When TlAg3In2S6 (C222) is calculated with r2SCAN+rVV10, the computed least direct gap is 0.34 eV.

When orthorhombic TlCdAsSe3 (Pmn2_1) is calculated with HSE, the computed least direct gap is 2.06 eV.

When rhombohedral MoSiP4 (R3m) is calculated with r²SCAN, the computed least direct gap is 0.55 eV.

When CsGd2CuS4 (Cmcm) is calculated with HSE, the computed least direct gap is 1.97 eV.

When monoclinic Ac2O2(O2) (C2/m) is calculated with HSE, the computed least direct gap is 5.32 eV.

We ran HSE on orthorhombic lanthanum tungsten boride LaWB4 (Pbam) and found that its computed least direct gap is 0.50 eV.

We ran HSE on rhombohedral GaSiPN4 (R3) and found that its computed least direct gap is 5.90 eV.

We ran r2SCAN+U on rhombohedral barium nickel oxide Ba6Ni5O15 (R32) and found that its computed least direct gap is 1.46 eV.